Simulation summary

formula	case	theory	remark	¹⁷O C_Q [MHz]	electric field gradient asymmetry parameter
melt-quenched amorphous InGaZnO₄ (quench rate 270 K/ps)	O atom (bonded to 2 Ga and 1 Zn; 3.11 Å from the defect) at an O vacancy (charge 0; the missing O was bonded to 2 Ga and 1 Zn; nearest metals Zn at 1.6 Å, Ga at 1.8 Å, Ga at 1.8 Å, Zn at 3.2 Å and In at 3.4 Å)	r²SCAN	such values missed their lab check; a learned potential made the glass	4.74	0.77